crystal & system & functional & remark & Ti contribution to the conduction band minimum [%] & exchange splitting of the conduction band minimum (minority minus majority spin) [eV] \\
\hline
Ti-doped InGaZnO₄ (R3m, 25% of Ga sites substituted, 3.1×10²¹ cm⁻³) & crystal with Ga and Zn in separate layers, periodic array of neutral dopants, at the undoped r2SCAN lattice, no spin-orbit coupling & LAK on r2SCAN geometries & not checked against measurements; dopant states pin the Fermi level, so the carrier count is an estimate & 1.4 & 0.009 \\
Ti-doped β-Ga₂O₃ (C2/m, 2.5% of Ga sites substituted, 9.5×10²⁰ cm⁻³) & periodic array of neutral dopants, site beside 6 O, at the undoped r2SCAN lattice, no spin-orbit coupling & r2SCAN meta-GGA & not checked against measurements; dopant states pin the Fermi level, so the carrier count is an estimate & 0.9 & 0.008 \\
Ti-doped InGaZnO₄ (R3m, 25% of In sites substituted, 3.1×10²¹ cm⁻³) & crystal with Ga and Zn in separate layers, periodic array of neutral dopants, at the undoped r2SCAN lattice, no spin-orbit coupling & TASK on r2SCAN geometries & not checked against measurements; dopant states pin the Fermi level, so the carrier count is an estimate & 13 & 0.116 \\